| Formula | Space group | System | Method | Remark | Result |
|---|---|---|---|---|---|
| 4H-silicon carbide | - | C self-interstitial (Cᵢ), net magnetization 1 μB (q = -1), 0 μB (q = -2) | HSE06 | such barriers missed their lab check, and real ones can be far lower | classical thermal barrier for electron capture from the 1D configuration-coordinate model, starting charge state -1 0.00 eV; Marcus barrier height for electron trapping at the defect with charge -1 0.00 eV |
| IGZO | P2/m, No. 10 | Si on the Ga site neighboring the O vacancy (SiGa–VO), cation-ordered structure, O site coordinated by 1 Ga + 3 In (mean distance 2.15 Å), total magnetic moment 0 μB for q = +3 and 1 μB for q = +2 | DD-r²SCAN | one charge is never the lowest (negative U); the pair isn't bound at some charges; from an extrapolated curve; such barriers missed their lab check, and real ones can be far lower | classical thermal barrier for electron capture from the 1D configuration-coordinate model, starting charge state +3 0.00 eV; Marcus barrier height for electron trapping at the defect with charge +3 0.01 eV; Marcus barrier for hole capture in charge state +2 1.46 eV |
| monoclinic hafnium oxide | P2₁/c, No. 14 | interstitial Rh (Rhᵢ), net magnetization 1 μB (q = +2), 0 μB (q = +1) | DD-r²SCAN | the host also self-traps holes; such barriers missed their lab check, and real ones can be far lower | classical hole trapping barrier from configuration-coordinate potential energy curves, defect charge +1 before capture 1.05 eV; Marcus barrier for hole capture in charge state +1 0.81 eV |
| β-silicon nitride | P6₃/m, No. 176 | interstitial Ir (Irᵢ), net magnetization 0 μB (q = +3), 1 μB (q = +2) | HSE06 | the carrier changes its orbital on the way; such barriers missed their lab check, and real ones can be far lower | classical hole trapping barrier from configuration-coordinate potential energy curves, defect charge +2 before capture 0.08 eV; Marcus barrier for hole capture in charge state +2 0.08 eV |
| α-quartz silica | P3₂21, No. 154 | P on the Si site (PSi), net magnetization 0 μB (q = +1), 1 μB (q = 0) | HISS | one charge is never the lowest (negative U); the carrier changes its orbital on the way; such barriers missed their lab check, and real ones can be far lower | classical hole trapping barrier from configuration-coordinate potential energy curves, defect charge 0 before capture 1.48 eV |
| wurtzite gallium nitride | - | interstitial Ir (Irᵢ), total magnetization (μB): 0 for q = +3, 1 for q = +2, metastable minimum for q = +2 | HSE06 | one charge is never the lowest (negative U); the carrier changes its orbital on the way; from an extrapolated curve; such barriers missed their lab check, and real ones can be far lower | classical thermal barrier for electron capture from the 1D configuration-coordinate model, starting charge state +3 0.07 eV |
| silicon-I | - | interstitial H (Hᵢ), net magnetization 0 μB (q = +1), 1 μB (q = 0) | HSE06 | one charge is never the lowest (negative U); from an extrapolated curve; such barriers missed their lab check, and real ones can be far lower | classical thermal barrier for electron capture from the 1D configuration-coordinate model, starting charge state +1 0.15 eV |